First-principles data

- Y3NiIn3Ga2 (P-62m): r2SCAN interband part of Im ε(ω) at a photon energy of 0.5 eV 33, interband part of Im ε(ω) at a photon energy of 0.75 eV 29, interband part of Im ε(ω) at a photon energy of 1 eV 24, interband part of Im ε(ω) at a photon energy of 1.25 eV 25, interband part of Im ε(ω) at a photon energy of 1.5 eV 30, interband part of Im ε(ω) at a photon energy of 2 eV 23
- Sc3O2F5 (Pnma, #62): r2SCAN Bader volume averaged over Sc sites 8.2 Å³, Bader volume averaged over O sites 12.0 Å³, Bader volume averaged over F sites 11.7 Å³